Calculated properties

Ru-for-Si substitution at the Σ9 (221)[11̄0] STGB of fluorite-structured CoSi₂, 2.36 solute atoms per nm² by PBEsol + Landauer transport (remark: the same calculation in r2SCAN missed its lab check on pure metals' clean boundaries; may not be converged) -> specific resistance added to the clean boundary's 0.7 fΩ m², specific resistance 2.60 fΩ m², mean electron reflection probability 68.0 %, Landauer conductance per area 0.2619 ×10¹⁵ S/m²
Mg at the Σ5 (001) twist grain boundary in fcc Ir, substituting for Ir, 1.35 solute atoms per nm² by r2SCAN + Landauer transport (remark: this method missed its lab check on pure metals' clean boundaries; may not be converged) -> specific resistance added to the clean boundary's 0.097 fΩ m², specific resistance 0.701 fΩ m², mean electron reflection probability 58.7 %, Landauer conductance per area 0.8372 ×10¹⁵ S/m²
S at the Σ3 (112)[1-10] symmetric tilt grain boundary (coherent twin) in bcc W, substituting for W, 8.13 solute atoms per nm² by PBEsol + Landauer transport (remark: the same calculation in r2SCAN missed its lab check on pure metals' clean boundaries; the solute changed the boundary's structure; may not be converged) -> specific resistance added to the clean boundary's 1.14 fΩ m², specific resistance 2.11 fΩ m², mean electron reflection probability 66.0 %, Landauer conductance per area 0.3131 ×10¹⁵ S/m²
silicon at the (001) twist boundary (Σ5) of fcc copper, substituting for Cu, 1.56 solute atoms per nm² by r2SCAN + Landauer transport (remark: this method missed its lab check on pure metals' clean boundaries; may not be converged) -> specific resistance added to the clean boundary's 0.058 fΩ m², specific resistance 0.216 fΩ m², mean electron reflection probability 19.3 %, Landauer conductance per area 0.8932 ×10¹⁵ S/m²
Ti substituting for Al at the Σ5 (310)[001] symmetric tilt grain boundary in θ-CuAl2, 2.2 solute atoms per nm² by r2SCAN + Landauer transport (remark: this method missed its lab check on pure metals' clean boundaries; may include another fault beside the boundary; may not be converged) -> specific resistance added to the clean boundary's 0.331 fΩ m², specific resistance 0.833 fΩ m², mean electron reflection probability 43.5 %, Landauer conductance per area 0.5221 ×10¹⁵ S/m²
Mn substituting for Ni at the Σ5 (210)[001] symmetric tilt grain boundary in CsCl-type NiAl, 1.36 solute atoms per nm² by r2SCAN + Landauer transport (remark: this method missed its lab check on pure metals' clean boundaries; what a magnetic solute adds depends strongly on the functional; may not be converged) -> specific resistance added to the clean boundary's 0.138 fΩ m², specific resistance 0.955 fΩ m², mean electron reflection probability 49.3 %, Landauer conductance per area 0.5160 ×10¹⁵ S/m²
Sn at the Σ9 (221)[11̄0] symmetric tilt grain boundary in fcc Rh, substituting for Rh, 2.31 solute atoms per nm² by r2SCAN + Landauer transport (remark: this method missed its lab check on pure metals' clean boundaries; may not be converged) -> specific resistance added to the clean boundary's 0.108 fΩ m², specific resistance 0.512 fΩ m², mean electron reflection probability 53.6 %, Landauer conductance per area 1.046 ×10¹⁵ S/m²